Computed values

- CdAuSb (F-43m, cubic), neutral v(Sb), 24-atom supercell, referenced to the pure elements: PBEsol formation enthalpy 1.0 eV
- Ga7P4Sb3 (R3, rhombohedral): PBEsol effective mass of electrons 0.04 mₑ
- CuPt-type GaInP2, (11-20) facet, 8.0-Å-thick slab: HSE06@PBE theoretical bandgap energy 2.0 eV [lab value: bulk Ga0.5In0.5P (CuPt-ordered, R3m): band gap = 1.85 eV (298 K, ordered alloy, smallest gap observed)]
- W4Nb (Fmmm, orthorhombic), (0 1 0) facet, 4.5-Å-thick slab: PBE (remark: doubtful: it includes the strain energy of another functional's geometry) surface formation energy 3.2 J/m^2
- Pd, neutral H(i), 27-atom supercell, referenced to the pure elements: LDA (remark: doubtful: it includes the strain energy of another functional's geometry) formation enthalpy -0.8 eV
- LiSbTe2 (P-3m1, trigonal), (11-20) facet, 8.5-Å-thick slab: PET-MAD-S 1.6 (machine-learned potential) surface formation energy 0.3 J/m^2
- Ta2GeSi3 (Amm2): PBEsol a 4.645 Å, unit-cell parameter b 4.646 Å, c 8.221 Å, D_calc 9.711 g/cm^3, mean NN distance 2.686 Å, closest atom–atom distance 2.681 Å
- InCsI2 (P-3m1, trigonal), (10-10) facet, 17.9-Å-thick slab: PBE theoretical E_g (direct) 2.571 eV
- MoWC (P3m1, trigonal), (11-20) facet, 6.1-Å-thick slab: PBEsol mean NN distance 2.061 Å, slab thickness between the outermost nuclei 4.757 Å, closest atom–atom distance 2.017 Å
- WMo2 (Fmmm): SevenNet-l3i5 (machine-learned potential) heat of formation 0.0 eV/atom
- Ge2SSe, neutral Ge vacancy (next to 1 S and 2 Se) in a sheet, 32-atom cell: PBEsol theoretical max. energy gap near E_F 1.251 eV, theoretical energy of the lowest unoccupied state relative to the highest occupied state 0.000 eV
- Hg4ZnSeTe4 (R3m): PET-OMat-S (machine-learned potential) bulk modulus 36 GPa